1. In3GaN2As2 (Cm), (010) surface, 5.7 Å film: r²SCAN calculated E_gap 0.85 eV
2. Zr₂Co₂Au(100) slab (P4/mbm), t_film = 6.9 Å: HSE calculated E_gap 0.00 eV
3. LaRuNAs(100) slab (P4/nmm), t_film = 8.1 Å: HSE calculated E_gap 0.00 eV
4. Hf2AlB6, (10-10) film, about 9 Å thick ({11-20} on the underlying hexagonal axes), with Zr for the outermost Hf: r²SCAN calculated E_gap 0.00 eV
5. Mg₂NiSi(101̄0) slab (P6₃/mmc), t_film = 10.6 Å: r²SCAN+rVV10 calculated E_gap 0.00 eV
6. Y4SnSbSe2 (P2/m): HSE calculated E_gap 0.00 eV
7. Nb₈Ge (Fmmm): HSE calculated E_gap 0.00 eV
8. Zr₄OsRu₃Fe₄Sn₄ (P4̄3m): HISS calculated E_gap 1.68 eV